1. tetragonal (P4mm) KNbO3(001) sandwiched between short-circuited Pt(001) electrodes, 17 cation planes thick, ending in NbO2, fcc Pt strained to fit the film, abrupt single-domain model: r²SCAN+rVV10 (remark: this method missed its lab check; sensitive to the k-mesh; carriers spilled into the film in r2SCAN+rVV10, so barriers and fields reflect a pinned band edge, not the interface; includes any change in the interface's bonding) n-type Schottky barrier for P away from the electrode relative to P toward it 0.52 eV, switching-induced shift of the electron injection barrier, extrapolated to a thick film (P away from minus toward the electrode) 0.67 eV, effective screening length λ_eff 0.079 Å
2. cubic Laves phase ScNi2, r²SCAN geometry: r²SCAN + Boltzmann transport with a constant mean free path (remark: this method missed its lab check; the bands' parts of the mean Hall coefficient nearly cancel, so unequal scattering could change even its sign) ordinary low-field Hall coefficient RH at 295 K (negative for electrons) 0.517 ×10⁻¹⁰ m³/C
3. Mo((CH3)3CNH2)(NH) adsorbed on Mo/N-terminated β-Mo2N(001): rev-vdW-DF2 nearest-neighbor distance from adsorbate Mo to surface Mo 2.40 Å, closest N(ads)–Mo(surf) contact 2.16 Å, internal C-C bond length of the adsorbate 1.53 Å, d_max(Mo-N) within the adsorbate 2.22 Å, r(C–N) within the adsorbate 1.51 Å
4. gaseous HfF3(NMe2), name: (dimethylamido)trifluorohafnium: binary-encounter-Bethe (BEB) theory on Hartree-Fock orbitals with an ωB97M-V threshold (remark: not checked against measurements; Hartree-Fock's electronic state may differ from DFT's) total ionisation cross section σ_ion for 10 eV electrons 0.130 Å², total ionisation cross section σ_ion for 12 eV electrons 0.425 Å², total ionisation cross section σ_ion for 15 eV electrons 0.935 Å², total ionisation cross section σ_ion for 20 eV electrons 2.89 Å², total ionisation cross section σ_ion for 30 eV electrons 7.04 Å², total ionisation cross section σ_ion for 50 eV electrons 11.1 Å²
5. gaseous FeBr(CO)2, name: bromodicarbonyliron: ωB97M-V//ωB97X-D3(BJ) (remark: a ground state's spin is unsure) ground-state spin multiplicity (2S + 1) 4
6. hexagonal La2O3 (P-3m1), C on La's site, charge +3, spin 1, about C1 symmetry, nucleus: O with 5 La at 2.58 to 2.81 Å and 3 O at 2.73 to 2.92 Å, 4.26 Å from the atom with the most spin: PBEsol on HSE06 geometries (remark: a lower, rearranged state exists; not fully relaxed) ¹⁷O isotropic hyperfine coupling constant -12.5 MHz, oxygen-17 anisotropic hyperfine constant b, defined by A∥ = a + 2b -47.2 MHz, ¹⁷O quadrupole coupling constant -10.8 MHz, Voronoi atomic spin population ρ 0.665 electrons
7. pristine (100) surface of TiN, reaction Zr(NMe2)4 → C8H23N4Zr* + H* (by C-H scission, with the H going to the surface's N; Zr(NMe2)4 = tetrakis(dimethylamido)zirconium), A = 1.16 nm², P = 10 Pa: transition-state theory on r²SCAN+rVV10 (remark: this method missed its lab check on sticking probabilities; with estimated vibrations) log10(ν / s⁻¹) of the reaction out of the adsorbed state at 250 °C 12.3, log10 of the surface reaction rate constant relative to the adsorbed state, k in s⁻¹, T = 250 °C 0.9
8. clean Si(001) 2×1, reaction PH3(g) → PH2* + H* (dissociative adsorption) at neighbouring atoms of two dimers in one row (bare Ge and bare Ge), surface supercell of 2.36 nm²: rev-vdW-DF2//r²SCAN+rVV10 (remark: not checked against measurements; the adsorbed state is at another site) reactant adsorption energy (negative if bound) -1.12 eV
9. WSi2 (No. 139), diffusion of interstitial In: RPBE on r²SCAN geometries (remark: not checked against measurements; may not be converged with the cell's size; a lower, disordered structure isn't counted) highest saddle-point energy along the In diffusion path relative to bulk In 10.12 eV
10. SiH(CH3)2 adsorbed on Ru(0001): r²SCAN+rVV10//rev-vdW-DF2 (remark: the same calculation in rev-vdW-DF2 missed its lab check) formation energy taking CH4(g), SiH4(g) and H2(g) as reference states -1.89 eV
11. MoBe12 (I4/mmm), r2SCAN structure: PBEsol + Boltzmann transport with a constant relaxation time (remark: the same calculation in r2SCAN missed its lab check on Hall coefficients for a constant mean free path; the mean Hall coefficient's sign depends on the scattering that is assumed) ordinary low-field Hall coefficient RH for B ∥ a at 295 K (negative for electrons) 5.58 ×10⁻¹⁰ m³/C, ordinary weak-field Hall coefficient at 295 K with the field along the c axis (negative for electron-like carriers) 13.0 ×10⁻¹⁰ m³/C, directionally averaged low-field Hall coefficient R0 at T = 295 K 8.05 ×10⁻¹⁰ m³/C
12. amorphous SiO2 with 4.1 OH per nm², Cl atom (bonded to Ta; Cl-Ta 2.26 Å) of intact adsorbed TaCl5, coverage 0.69 per nm²: r²SCAN+rVV10 (remark: one small patch, and a learned potential made the glass; the surface is metastable, as it has a lower form) height h above the top non-H atom of the adsorbate-free slab 4.4 Å
13. R3c-LiTaO3, 180° wall on (10-10), X wall, +2% biaxial strain perpendicular to the polar axis: LDA on r²SCAN+rVV10 geometries (remark: not checked against measurements; the cell's two walls differ) wall energy 61.8 mJ/m², Ea for one-step motion of the whole domain wall, per unit area 10.2 mJ/m²
14. an extra O atom in amorphous WSi2, in one cell, at the most stable site, with nearby atoms Si 1.76, Si 1.77, Si 1.77 Å away, without zero-point energy: RPBE on rescaled r²SCAN geometries (remark: not checked against measurements; a learned potential made the glass) dissolution energy per atom from gaseous triplet O2 at the most stable site -2.78 eV
15. rhombohedral LaAlO3, Sb-for-La substitution: HSE (remark: a further charge may be stable) highest stable charge state 2 e, lowest value of q among the stable charge states 0.00 e
16. phenol adsorbed on Si(100)-(2×1), with one H on each dimer atom, molecular adsorption, coverage 0.85 nm⁻²: rev-vdW-DF2//r²SCAN+rVV10 (remark: not checked against measurements) Ead (negative values indicate attraction to the surface) -0.35 eV
17. amorphous InGaZnO4 of low density (4.75 g/cm³), Ga atom (neighbours O at 1.84, 1.85, 1.85 and 1.91 Å; nearest metal Ga at 3.06 Å; 4.77 Å from the defect) at an O vacancy (charge +1; the missing O was bonded to 1 In and 1 Ga; nearest metals Ga at 1.9 Å, In at 1.9 Å, In at 3.2 Å, Zn at 3.5 Å and Zn at 3.9 Å): HSE06 on r²SCAN geometries (remark: not checked against measurements; a learned potential made the glass; this method's Ga and In couplings were 30 to 70% too small in two measured radicals; the isotropic part lacks core polarization; this form is never the stable one in HSE06) isotropic hyperfine parameter for ⁶⁹Ga 16.7 MHz, ⁶⁹Ga hyperfine tensor eigenvalue closest to zero 14.3 MHz, ⁶⁹Ga hyperfine principal value (intermediate in magnitude) 14.5 MHz, gallium-69 principal hyperfine parameter A of largest magnitude 21.2 MHz
18. a-Ta36Si54N10, melt-quenched, static structure: LDA + Kubo-Greenwood on PBEsol geometries (remark: the same calculation in r2SCAN missed its lab check on glasses; such Si-rich glasses come out far too low; a learned potential made the glass) residual resistivity ρ0 182 μΩ·cm
19. polar o-phase (Pca21) ZrO2 (111) film with 5 layers of metal ions and vacuum on both sides, polar axis along c, N-for-O substitution on the positive face and H⁺ adsorption on the negative face, 1 of each per 46 Å² cell: r²SCAN+rVV10 (remark: not checked against measurements) avg. O bond length (O CN = 2, positive polar face) 2.05 Å, ⟨q_Bader⟩ of O_2c at the positive polar surface -1.31 e, avg. O bond length (O CN = 3, positive polar face) 2.16 Å, ⟨q_Bader⟩ of O_3c at the positive polar surface -1.35 e, avg. O bond length (O CN = 4, positive polar face) 2.18 Å, ⟨q_Bader⟩ of O_4c at the positive polar surface -1.36 e
20. a-InGaZnO (In:Ga:Zn = 4:2:3), O atom (bonded to 2 In and 1 Ga; 2.85 Å from the defect) at an O vacancy holding one H (charge +1; as H on metal; the missing O was bonded to 2 In and 1 Ga; nearest metals Ga at 1.6 Å, In at 2.1 Å, In at 2.9 Å, In at 3.1 Å and Ga at 3.2 Å): HSE06 on r²SCAN geometries (remark: such values missed their lab check; a learned potential made the glass) ¹⁷O C_Q 4.64 MHz
21. LuRhSn (No. 189), r²SCAN geometry: LAK + Boltzmann transport with a constant mean free path (remark: the same calculation in r2SCAN missed its lab check) 1/(e·abs(mean RH)) at 295 K 1.74 ×10²² cm⁻³, μH(295 K) per nm of mean free path 2.05 cm²/Vs
22. wurtzite Al0.67Sc0.33N(0001) film sandwiched between two Al(111) electrodes under short-circuit boundary conditions, 8 cation planes thick, ordered alloy with zigzag chains of the rarer cation, fcc Al strained to fit the film, abrupt single-domain model, with 1/3 N removed for each outermost cation at its top interface, polarized toward the top interface: r²SCAN+rVV10 (remark: not checked against measurements; an electrode reconstructed) P⊥(mid-film)/P⊥(bulk) 98 %
23. gas-phase reaction GeCl3(StBu) → GeCl3(SH) + Me2C=CH2: transition-state theory on PBE0-D3(BJ) (remark: not checked against measurements) log10 of the HPL rate constant k∞ in s⁻¹ at 200 °C -4.8, log10 of the HPL rate constant k∞ in s⁻¹ at 300 °C -1.5, log10 of the HPL rate constant k∞ in s⁻¹ at 400 °C 0.9
24. a-Al2O3 (7.2 OH/nm²), reaction [C5H7O2]* + Ru(EtCp)2 → EtCp* + [C5H7O2]Ru(EtCp)* (Ru(EtCp)2 = bis(ethylcyclopentadienyl)ruthenium) at a full inhibitor layer of acetylacetone (enol) (bound by Hacac + OH* → C5H7O2* + H2O; 3.6 per nm²), supercell area of 1.11 nm²: ωB97M-V//r²SCAN+rVV10 (remark: not checked against measurements; a surface atom is drawn up, over an unknown barrier; crowded by its periodic images; from a constrained structure, not a true saddle; one patch of a glass that a learned potential made; the slab has a lower form) transition-state energy relative to the adsorbed state 4.47 eV
25. Co at the Σ27 (115)[1-10] symmetric tilt grain boundary in fcc Cu, substituting on the most open Cu site, one solute atom per 1.00 nm²: r²SCAN (remark: this method missed its lab check) impurity segregation energy with respect to the substitutional position in bulk Cu (negative = attractive) -0.02 eV
26. the aqueous cleavage of the Sb-O bond of Sb(OH)2-OSb(OH)2 (a cluster model of the native oxide of a III-V compound of Sb) by HF, 3 further explicit waters, etchant at 1 mol/L, associative path: ωB97M-V/SMD//B3LYP-D4 (remark: this method missed its lab check; no saddle was found, so a constrained structure stands in for it) Gibbs free energy change from the isolated reactants to transition state 3 (antimony–oxygen bond scission) at 25 °C 7.2 kJ mol⁻¹
27. β-Si3N4 (0001) slab with 6.0 surface NH2 and 6.0 surface NH per square nanometer, etch step (*N)2SiF2 + NH3(g) → (*N)SiF2(NH2) + *NH (NH3 breaking the Si-N back bond; once the site has reacted with 1 HF; the site also has a dative bond to *NH2), cell area 1.50 nm²: rev-vdW-DF2//r²SCAN+rVV10 (remark: not checked against measurements) reactant adsorption energy before reaction (negative means binding) -0.41 eV
28. In-Zn-O in the amorphous phase (In:Zn at. ratio 1:1), Zn atom (neighbours O at 1.85, 1.89 and 1.94 Å; nearest metal Zn at 2.93 Å; 2.16 Å from the defect) at an O vacancy (charge +2; the missing O was bonded to 1 In and 3 Zn; nearest metals Zn at 2.0 Å, Zn at 2.2 Å, Zn at 2.5 Å, In at 2.6 Å and Zn at 3.4 Å): HSE06 on r²SCAN geometries (remark: such values missed their lab check; a learned potential made the glass) ⁶⁷Zn quadrupole coupling constant (C_Q) 53.2 MHz, electric-field-gradient (EFG) asymmetry η 0.34
29. AuCu3-type YIn3: r²SCAN (remark: not checked against measurements) Y s contribution to the projected density of states at the Fermi level 2 %, PDOS_Y-d(EF)/ΣPDOS(EF) 32 %, In s contribution to the projected density of states at the Fermi level 20 %, PDOS_In-p(EF)/ΣPDOS(EF) 45 %, PDOS_In-d(EF)/ΣPDOS(EF) 2 %
30. Si–C bond-breaking reaction of Si(OH)3-CH2SiH3 (a cluster modeling SiC or SiCO) with HF2⁻ in water, 1 further explicit water, etchant at 1 mol/L, associative path: DLPNO-CCSD(T)/CBS//B3LYP-D4 plus ωB97M-V/SMD solvation (remark: this method missed its lab check; with so few waters the separated reactants lie too high, so the etchant seems too reactive) complexation free energy at 25 °C (reactant complex minus separated reactants) 9.5 kJ mol⁻¹, Gibbs energy of activation Δ‡G for TS1 measured from the isolated reactants (formation of the Si-F bond, 25 °C) 57.3 kJ mol⁻¹, Gibbs free energy change for forming the intermediate adduct from the separated reactants at 25 °C 42.9 kJ mol⁻¹, free energy of the second transition state (Si–C bond breaking and hydrogen transfer) relative to the isolated reactants at 25 °C 137.6 kJ mol⁻¹, Gibbs free energy of the product complex relative to the separated reactants at 25 °C -73.2 kJ mol⁻¹
31. O_i defect in amorphous In-Ga oxide, cation ratio In:Ga = 2:1, at a site where it rests at charge 0 as a peroxide ion, with O bonded to Ga at 1.96 Å, Ga at 2.23 Å, and O bonded to Ga at 1.96 Å, In at 2.28 Å, Fermi level at the conduction band minimum, against ½O2: HISS (remark: a learned potential made the glass; not checked against measurements, and a related check on crystals missed; a single hole may be bound too weakly; one site in one model) formation energy at charge -1 0.23 eV
32. dissociation of adsorbed AlH3Br into adsorbed AlH3 and an adsorbed Br atom on Al-terminated γ-TiAl(110): harmonic transition-state theory on r²SCAN+rVV10//rev-vdW-DF2 (remark: the same calculation in rev-vdW-DF2 missed its lab check on barriers; a bond is so stretched that an adsorbate may be little more than its pieces; the slab's lower magnetic state isn't used) log10 of the forward rate coefficient in s⁻¹ at 200 °C 5.5, log10 of the forward rate coefficient in s⁻¹ at 300 °C 6.8, log10 of the forward rate coefficient in s⁻¹ at 400 °C 7.8